DFT results

CuAu₃Ag₆ (C2); r²SCAN; crystallographic density Dx 12.83 g/cm³; mean NN distance 2.817 Å; lattice parameter a 5.010 Å; length of lattice vector b 14.34 Å; c lattice constant 5.001 Å; lattice angle β of the conventional cell 110.3 deg
Cs₃TaS₂Se₂ (Fmm2); r²SCAN; crystallographic density Dx 4.206 g/cm³; mean NN distance 2.765 Å; lattice parameter a 10.72 Å; length of lattice vector b 13.36 Å; c lattice constant 8.840 Å; average distance between Cs and its 6 nearest neighbours 3.653 Å
Ti₈SiGeC₄S₂ (Imm2); r²SCAN; crystallographic density Dx 4.820 g/cm³; mean NN distance 2.254 Å; lattice parameter a 3.134 Å; length of lattice vector b 24.09 Å; c lattice constant 5.438 Å; average distance between Si and its 6 nearest neighbours 2.718 Å
Hf₃ZrW₂Si₆C₁₂ (P31m); r²SCAN; crystallographic density Dx 7.176 g/cm³; mean NN distance 1.958 Å; lattice parameter a 5.642 Å; c lattice constant 10.97 Å; average distance between Zr and its 4 nearest neighbours 2.198 Å; average distance between W and its 4 nearest neighbours 1.997 Å
SiCO₄ (P1); r²SCAN; crystallographic density Dx 2.425 g/cm³; mean NN distance 1.440 Å; lattice parameter a 4.417 Å; length of lattice vector b 6.110 Å; c lattice constant 6.172 Å; average distance between Si and its 4 nearest neighbours 1.629 Å
La₂Fe₂SiGe₃ (Pm); r²SCAN; crystallographic density Dx 7.011 g/cm³; mean NN distance 2.503 Å; average distance between Si and its 3 nearest neighbours 2.333 Å; average distance between Ge and its 3 nearest neighbours 2.513 Å
LuAu₃ (Pmmn); r²SCAN; crystallographic density Dx 16.70 g/cm³; mean NN distance 2.933 Å; lattice parameter a 4.956 Å; length of lattice vector b 6.068 Å; c lattice constant 5.066 Å; average distance between Lu and its 12 nearest neighbours 3.000 Å
As₂SO₂ (C2); rev-vdW-DF2; crystallographic density Dx 3.710 g/cm³; mean NN distance 1.927 Å; lattice parameter a 10.21 Å; c lattice constant 4.921 Å; lattice angle β of the conventional cell 118.1 deg; average distance between O and its 2 nearest neighbours 1.841 Å
Mo₃PtSe₄Te₄ (R3m); r²SCAN; crystallographic density Dx 7.572 g/cm³; mean NN distance 2.575 Å; lattice parameter a 7.290 Å; c lattice constant 18.72 Å; average distance between Se and its 3 nearest neighbours 2.501 Å
Y8ON3 (C222); r²SCAN; crystallographic density Dx 5.152 g/cm³; mean NN distance 2.403 Å; lattice parameter a 6.792 Å; length of lattice vector b 10.75 Å; c lattice constant 6.794 Å; average distance between O and its 6 nearest neighbours 2.458 Å
InGaS₃ (Cc); r²SCAN; crystallographic density Dx 3.802 g/cm³; mean NN distance 2.289 Å; lattice parameter a 11.70 Å; length of lattice vector b 6.742 Å; c lattice constant 7.269 Å; lattice angle β of the conventional cell 121.2 deg
MgZnC₂N₄ (I2₁2₁2₁); HSE06; crystallographic density Dx 2.560 g/cm³; mean NN distance 1.422 Å; lattice parameter a 5.446 Å; length of lattice vector b 8.935 Å; c lattice constant 9.052 Å; average distance between Zn and its 4 nearest neighbours 2.025 Å
Sc₄CuAuAg₆ (I4mm); r²SCAN; crystallographic density Dx 8.317 g/cm³; mean NN distance 2.851 Å; lattice parameter a 4.960 Å; c lattice constant 17.66 Å; average distance between Au and its 10 nearest neighbours 2.876 Å; average distance between Cu and its 10 nearest neighbours 2.865 Å
Cs₃Rb₂AuBiSb (R3m); HSE06; crystallographic density Dx 5.054 g/cm³; mean NN distance 3.411 Å; lattice parameter a 6.430 Å; c lattice constant 30.21 Å; mean nearest-neighbor distance dNN(Bi) 2.767 Å; mean nearest-neighbor distance dNN(Sb) 2.661 Å
In₂HfSiO₇ (Cm); r²SCAN; crystallographic density Dx 6.118 g/cm³; mean NN distance 1.828 Å; lattice parameter a 6.605 Å; length of lattice vector b 8.819 Å; c lattice constant 5.207 Å; lattice angle β of the conventional cell 101.1 deg
NiPd3Au3Al (C2/c); r²SCAN; crystallographic density Dx 13.61 g/cm³; mean NN distance 2.681 Å; lattice parameter a 5.739 Å; length of lattice vector b 14.84 Å; c lattice constant 5.712 Å; lattice angle β of the conventional cell 91.62 deg
RuOs₃Te₄Se₄ (C2/m); r²SCAN; crystallographic density Dx 9.813 g/cm³; mean NN distance 2.541 Å; lattice parameter a 10.32 Å; length of lattice vector b 7.899 Å; c lattice constant 7.863 Å; lattice angle β of the conventional cell 127.7 deg
CsNa2Li3Bi2 (P3m1); PBEsol; crystallographic density Dx 4.041 g/cm³; mean NN distance 3.033 Å; lattice parameter a 5.108 Å; c lattice constant 11.23 Å; average distance between Na and its 6 nearest neighbours 3.164 Å; average distance between Li and its 6 nearest neighbours 3.062 Å
ZrHf₂Se₅S (Cm); r²SCAN+D3(BJ); crystallographic density Dx 6.506 g/cm³; mean NN distance 2.607 Å; lattice parameter a 6.474 Å; length of lattice vector b 11.21 Å; c lattice constant 6.157 Å; lattice angle β of the conventional cell 90.11 deg
Cs₃RbPd₂H₄ (Amm2); HSE06; crystallographic density Dx 4.312 g/cm³; mean NN distance 2.275 Å; lattice parameter a 6.358 Å; length of lattice vector b 6.362 Å; c lattice constant 13.35 Å; average distance between Cs and its 5 nearest neighbours 3.177 Å
Zr₄Ir₄SiGe₃ (Pm); r²SCAN; crystallographic density Dx 11.50 g/cm³; mean NN distance 2.587 Å; lattice parameter a 6.599 Å; length of lattice vector b 4.019 Å; c lattice constant 7.512 Å; lattice angle β of the conventional cell 90.11 deg
Li3AlGa2O6 (Cm); r²SCAN; crystallographic density Dx 3.737 g/cm³; mean NN distance 1.792 Å; lattice parameter a 5.318 Å; length of lattice vector b 9.211 Å; c lattice constant 5.436 Å; lattice angle β of the conventional cell 109.1 deg
In₅NAsP₂Sb (Pm); PBEsol; crystallographic density Dx 5.525 g/cm³; mean NN distance 2.470 Å; lattice parameter a 7.169 Å; length of lattice vector b 4.123 Å; c lattice constant 17.39 Å; lattice angle β of the conventional cell 97.96 deg
Ce₂GdMn₆Si₆ (Fmmm); PBEsol; crystallographic density Dx 6.699 g/cm³; mean NN distance 2.478 Å; lattice parameter a 5.493 Å; length of lattice vector b 10.25 Å; c lattice constant 16.48 Å; average distance between Gd and its 16 nearest neighbours 3.111 Å